Simulation summary

MFM capacitor at 0 V (ferroelectric: Pca21 Hf0.5Zr0.5O2 (111), both electrodes: Ir (111)), 6 cation planes thick, ordered alloy, fcc Ir strained to fit the film, abrupt single-domain model, polarization counted from cubic fluorite, with 1/2 O removed and 1/2 F added for each outermost cation at its top interface, polarized toward the top interface
functional: RPBE on r2SCAN+rVV10 geometries
remark: not checked against measurements
out-of-plane electric field in the film (negative if it opposes the polarization): -0.1 MV/cm